{"compound": "BaNb2Xe5F22", "space_group": "Fmmm", "method": "DFT (r2SCAN)", "highest infrared-active longitudinal optical mode frequency [cm^-1]": 670}
{"compound": "Cs3BiSe3", "space_group": "P213", "method": "r2SCAN and r2SCAN+rVV10", "highest infrared-active longitudinal optical mode frequency [cm^-1]": 198}
{"compound": "beta-SeO2", "space_group": "Pmc21", "method": "r2SCAN and r2SCAN+rVV10", "highest infrared-active longitudinal optical mode frequency [cm^-1]": 956}
{"compound": "PdCrSnO6", "space_group": "P4_2nm", "method": "r2SCAN and PBEsol+U", "highest infrared-active longitudinal optical mode frequency [cm^-1]": 746}
{"compound": "C16H20CoO10", "space_group": "P-1", "method": "r2SCAN+rVV10 and HSE06", "highest infrared-active longitudinal optical mode frequency [cm^-1]": 3581}
{"compound": "InSe", "space_group": "Pnnm", "method": "r2SCAN and r2SCAN+rVV10", "highest infrared-active longitudinal optical mode frequency [cm^-1]": 205}
{"compound": "leiteite (ZnAs2O4)", "method": "r2SCAN and r2SCAN+rVV10", "highest infrared-active longitudinal optical mode frequency [cm^-1]": 803}
{"compound": "Cu2BeSnTe4", "space_group": "I-4", "method": "r2SCAN and r2SCAN+rVV10", "highest infrared-active longitudinal optical mode frequency [cm^-1]": 437}